formula	space group	functional	computed smallest direct gap [eV]
Ba2CuAgCd2S5	Cm, No. 8	r²SCAN	1.356
CaIn2Se4	I422, No. 97	HSE06	2.534
delafossite silver aluminum oxide	R-3m, No. 166	optB88-vdW	3.057
Sn5SSe4	I4/mmm, No. 139	LC-ωPBE	3.504